Within PET-OMat-S (machine-learned potential), MnCoBa₂O₅ (space group No. 123) is found to have a V/N of 15 A^3/atom. Within r²SCAN, an aluminum atom occupying a silicon lattice site (site 2 of 3) in ordered Sn₁.₅Si₁.₅N₄ (space group No. 6) (1 out of 6) is found to have a unit-cell parameter a of 8.226 Å, a unit-cell edge length b of 3.160 Å, a lattice parameter c of 8.361 Å, an average bond length at the dopant site (4 nearest neighbors) of 1.905 Å and a ΔV_atom/V_atom of 1.901 %.